When Mo substituting for Ga in L12 Fe3Ga (space group Pm-3m) (1 in 8) is calculated with r²SCAN (remark: doubtful), the substitution energy E_sub is 2.41 eV.
When a Ti_Np center in tetragonal NpSi3 (space group P4/mmm, no. 123) (substituted fraction x = 1/8) is calculated with optB88-vdW (remark: doubtful: it includes the strain energy of another functional's geometry), the substitution energy E_sub is 1.07 eV.
We ran r2SCAN+D3(BJ)-ATM on an In_Sn center in tetragonal Ag2CuSnS4 (space group I-4, no. 82) (substituted fraction x = 1/4) and found that its substitution energy E_sub is 0.07 eV.
When a Cd_Al center in orthorhombic Ti3AlB4 (space group Pmmm, no. 47) (substituted fraction x = 1/4) is calculated with r2SCAN+SOC, the substitution energy E_sub is 0.94 eV.
We ran TM on a Si_Se center (site 2 of 2) in hexagonal NbSe2 (space group P63/mmc, no. 194) (substituted fraction x = 1/32) (remark: doubtful: it includes the strain energy of another functional's geometry) and found that its substitution energy E_sub is 2.65 eV.
We ran OFR2 on a Cl_P center in rhombohedral Rh4SiP (space group R-3m, no. 166) (substituted fraction x = 1/4) (remark: doubtful: it includes the strain energy of another functional's geometry) and found that its substitution energy E_sub is 4.36 eV.
When Mo substituting for Ti in TiV7 (space group R-3m) (1 in 4) is calculated with SOGGA (remark: doubtful: it includes the strain energy of another functional's geometry), the substitution energy E_sub is -0.65 eV.
When a Ge_Al center in monoclinic AgAl4 (space group C2/m, no. 12) (substituted fraction x = 1/24) is calculated with SevenNet-l3i5 (machine-learned potential), the substitution energy E_sub is 0.19 eV.
We ran r2SCAN+rVV10 on a Ge_Al center in cubic AlVO4 (space group F-43m, no. 216) (substituted fraction x = 1/8) (remark: doubtful: it includes the strain energy of another functional's geometry) and found that its substitution energy E_sub is 5.33 eV.
We ran r²SCAN on an In_Ge center (site 1 of 3) in monoclinic Ti5Pt3Ni2Ge5 (space group C2, no. 5) (substituted fraction x = 1/10) and found that its substitution energy E_sub is 1.44 eV.
When an Al_Si center (5-fold site) in tetragonal Ca2Pd4SnSi3 (space group P-4m2, no. 115) (substituted fraction x = 1/12) is calculated with GGA-PBEsol, the substitution energy E_sub is 0.30 eV.
When a Ni_Co center in rhombohedral CoPtF6 (space group R-3, no. 148) (substituted fraction x = 1/4) is calculated with r²SCAN, the substitution energy E_sub is 0.12 eV.
When a Fe_Cd center in chalcopyrite CdGeP2 (space group I-42d, no. 122) (substituted fraction x = 1/8) is calculated with HSE, the substitution energy E_sub is 0.05 eV.
When an Ag_Al center in wurtzite AlN (space group P63mc, no. 186) (substituted fraction x = 1/36) is calculated with DFT-LDA (remark: doubtful: it includes the strain energy of another functional's geometry), the substitution energy E_sub is 8.01 eV.
When Sn substituting for Ge (site 2 of 2) in Ag4CdGe2S7 (space group Cc) (1 in 4) is calculated with r²SCAN, the substitution energy E_sub is -0.12 eV.
When an Ag_Mg center in trigonal Mg3Y3PtPd2 (space group P31m, no. 157) (substituted fraction x = 1/9) is calculated with SevenNet-l3i5 (machine-learned potential), the substitution energy E_sub is 0.14 eV.
When a Pb_Au center in L12-ordered Au3Cu (substituted fraction x = 1/24) is calculated with GGA-PBEsol, the substitution energy E_sub is 0.80 eV.
When As substituting for Se (site 4 of 4) in In3Ga5Te4Se4 (space group Pm) (1 in 8) is calculated with HSE06+D3(BJ) (remark: doubtful: it includes the strain energy of another functional's geometry), the substitution energy E_sub is 1.56 eV.
We ran AM05 on Se substituting for B in AlB2-type TaB2 (space group P6/mmm) (1 in 16) (remark: doubtful: it includes the strain energy of another functional's geometry) and found that its substitution energy E_sub is 7.97 eV.
When an Ir_Sn center in herzenbergite (SnS) (substituted fraction x = 1/16) is calculated with MACE-MPA-0 (machine-learned potential), the substitution energy E_sub is 1.87 eV.
We ran rVV10 on a Te_Se center (3-fold site) in rhombohedral Bi10Se3 (space group R-3m, no. 166) (substituted fraction x = 1/12) and found that its substitution energy E_sub is 0.25 eV.
When Ga substituting for Au (next to 12 Au) in RhAu7 (space group Fm-3m) (1 in 28) is calculated with r2SCAN+D3(BJ)-ATM+SOC, the substitution energy E_sub is -0.35 eV.
We ran GGA-PBEsol on a Pd_Ni center in hcp Ni (space group P63/mmc, no. 194) (substituted fraction x = 1/36) and found that its substitution energy E_sub is 0.31 eV.
When a Bi_Sb center in cubic BaSrAgSb (space group F-43m, no. 216) (substituted fraction x = 1/8) is calculated with TM, the substitution energy E_sub is 0.27 eV.
When Zn substituting for Cu (next to 8 Cu and 4 Rh) in Rh2Cu5 (space group P-1) (1 in 20) is calculated with optPBE-vdW (remark: doubtful: it includes the strain energy of another functional's geometry), the substitution energy E_sub is -0.62 eV.
We ran GGA-PBEsol on Ba substituting for Sr in SrTiVO5 (space group C2/c) (1 in 4) and found that its substitution energy E_sub is 0.23 eV.
We ran PET-MAD-S 1.6 (machine-learned potential) on a Ta_Ti center (14-fold site) in tetragonal Ti2Ni2Cu2InAl (space group P-4m2, no. 115) (substituted fraction x = 1/8) and found that its substitution energy E_sub is 0.89 eV.
When a C_P center (site 3 of 6) in triclinic In5Al2NP6 (space group P1, no. 1) (substituted fraction x = 1/12) is calculated with BEEF-vdW (remark: doubtful: it includes the strain energy of another functional's geometry), the substitution energy E_sub is 2.77 eV.
When a Mn_Cu center in cubic CuBC4N4 (space group P-43m, no. 215) (substituted fraction x = 1/4) is calculated with r2SCAN+rVV10 (remark: doubtful: the run may have ended in a false, metastable or unconverged electronic or spin state), the substitution energy E_sub is 0.01 eV.
We ran TM on a Si_P center in orthorhombic Al8PAs6Sb (space group Pmm2, no. 25) (substituted fraction x = 1/4) (remark: doubtful: it includes the strain energy of another functional's geometry) and found that its substitution energy E_sub is 2.23 eV.
When a S_O center in rhombohedral Zr6NO (space group R32, no. 155) (substituted fraction x = 1/4) is calculated with r²SCAN (remark: doubtful: a label or description may not fit the structure that was computed), the substitution energy E_sub is 2.69 eV.
We ran SOGGA on Sb substituting for Te (next to 1 Hg and 3 Zn) in HgZnSTe (space group P2) (1 in 6) (remark: doubtful: it includes the strain energy of another functional's geometry) and found that its substitution energy E_sub is 1.18 eV.